r2SCAN meta-GGA gives the (101) surface of SrCeO3 (Pnma) a surface energy per unit area of 0.95 J/m^2. phonons alone in PBEsol, with the spins held in order, at 300 K predicts that Co3Pt8 (C2/m) has a phonon-limited electron MFP at 300 K of 12.1 nm and a ρ$_{ph}$(300 K) of 13.87 uOhm cm. Boltzmann equation in the hybrid HSE06 gives schafarzikite-type NiSb$_{2}$O$_{4}$ (remark: without scattering by spins) a lattice thermal conductivity anisotropy κ$_{max}$/κ$_{min}$ at 300 K (HSE06) of 1.59, a κ$_{L}$ along the lowest-κ$_{L}$ direction (HSE06, 300 K) of 2.59 W m⁻¹ K⁻¹ and an orientationally averaged κ$_{ph}$ at T = 300 K from the BTE with HSE06 force constants of 3.10 W m⁻¹ K⁻¹. HSE06 hybrid DFT predicts that CsCuO (Cmcm) has a highest Γ-point phonon frequency without LO–TO splitting (HSE06) of 613 cm^-1, a maximum IR mode intensity calculated with HSE06 of 234 km/mol per formula unit, a ΣI_IR/V (all modes, HSE06) of 6.48 km/mol per Å³, a HSE06-calculated ratio of the strongest infrared line's strength to the summed strength of all lines of 45 % and a ν (strongest IR line, HSE06) of 581 cm^-1.